{"formula": "added Au atom in a-TiB2", "case": "atom relaxed after insertion at the largest voids, unweighted mean over sites", "xc": "PBEsol on r2SCAN geometries", "remark": "the same calculation in r2SCAN missed its lab check; a learned potential made the glass; the glass settled further at some sites; some hops end in hardly any well; single hops understate the barrier to diffusion", "activation energy of the lowest-barrier elementary jump [eV]": 2.55, "solution energy at the saddle point of the lowest-barrier hop, relative to bulk Au [eV]": 3.19}
{"formula": "Ta-O cleavage by aqueous HO2⁻ (O-O bond preserved) in a TaO(OH)2-OTaO(OH)2 cluster representing Ta2O5", "case": "explicit solvation by 3 further H2O, 1 mol dm⁻³ etchant, mechanism in which the metal first coordinates the new ligand", "xc": "ωB97M-V/C-PCM//B3LYP-D4", "remark": "this method missed its lab check; in ωB97M-V/SMD it lies below a neighboring minimum, so is no barrier from that side; includes the metal's uptake of water; the metal may hold too few waters; forms with a further bridge, which can be much lower, were left out", "Gibbs free energy change at 25 °C from the isolated reactants to the third transition state (transfer of hydrogen) [kJ mol⁻¹]": -216.4}
{"formula": "perovskite SrTiO3 with 1 Sr replaced by Ca and 1 Ti by Hf in a supercell of 8 formula units", "case": "one SQS supercell relaxed to zero stress, P1 symmetry", "xc": "DD-PBE0 on r2SCAN+rVV10 geometries", "remark": "not checked against measurements", "calculated band gap E_g [eV]": 3.76}
{"formula": "CH3CH2I(ads) → CH3CHI(ads) + H(ads) on Ru(0001) at a CO precoverage of 9.8 nm⁻²", "case": "surface cell area 1.02 nm²", "xc": "harmonic transition-state theory on r2SCAN+rVV10//rev-vdW-DF2", "remark": "the same calculation in rev-vdW-DF2 missed its lab check on clean surfaces' barriers; further bonds break past the saddle", "log10 of the forward rate constant in s⁻¹ at 200 °C": 0.6, "log10 of the forward rate constant in s⁻¹ at 300 °C": 2.6, "log10 of the forward rate constant in s⁻¹ at 400 °C": 4.0}